hybrid DFT (HSE06) predicts that a Br<sub>O</sub> center in bixbyite indium oxide (net spin 0 μB at charge +3 and 1 μB at charge +2) has a ΔQ in the one-dimensional configuration coordinate diagram (+3/+2) of 5.54 amu^½ Å and a maximum displacement of any atom between the q = +3 and q = +2 geometries of 0.34 angstrom. DD-r2SCAN gives a Sr<sub>Zr</sub> center in baddeleyite (zirconia) (net spin 0 μB at charge 0 and 1 μB at charge -1, in a metastable form at charge 0) (remark: one charge is never the lowest (negative U)) a ΔQ in the one-dimensional configuration coordinate diagram (0/-1) of 4.03 amu^½ Å and a maximum displacement of any atom between the q = 0 and q = -1 geometries of 0.51 angstrom. DD-r2SCAN gives the S<sub>Si</sub>–Ge<sub>Si</sub> pair in diamond cubic silicon [#227] (net spin 0 μB at charge +2 and 1 μB at charge +1) a ΔQ in the one-dimensional configuration coordinate diagram (+2/+1) of 2.04 amu^½ Å and a maximum displacement of any atom between the q = +2 and q = +1 geometries of 0.19 angstrom. DD-r2SCAN predicts that a Re<sub>Al</sub> center in wurtzite aluminum nitride (net spin 0 μB at charge 0 and 1 μB at charge -1, in a metastable form at charge -1) has a ΔQ in the one-dimensional configuration coordinate diagram (0/-1) of 1.37 amu^½ Å and a maximum displacement of any atom between the q = 0 and q = -1 geometries of 0.13 angstrom.